Calculated properties

PBEsol gives a S dopant on a N site (site 4 of 8) in GeSi2N4 (space group Pm) (1/16 substitution) (remark: doubtful: it includes the strain energy of another functional's geometry) a substitution energy E_sub of 4.44 eV.
SevenNet-l3i5 (machine-learned potential) predicts that Sb substituting for Si (site 1 of 5) in Ge3Si5 (space group P3m1) (under -3% of biaxial strain in the (0001) plane, 1 in 20) has a substitution energy E_sub of 0.91 eV.
r2SCAN+D3(BJ)-ATM gives Cl substituting for O (next to 2 Cd and 4 Mg) in Mg2CdZnO4 (space group P4/mmm) (1 in 16) a substitution energy E_sub of 4.52 eV.
PBEsol gives a Mn dopant on a Fe site (12-fold site) in diiron arsenide (space group P4/nmm) (1/16 substitution) a substitution energy E_sub of 0.09 eV.